DFT results

HfSeTe (space group P2/m), +1.2% uniaxial strain along [100] | PBE+D3(BJ) | wavenumber of the lowest-lying optical phonon at the Brillouin zone centre (negative if imaginary): -43.40 cm^-1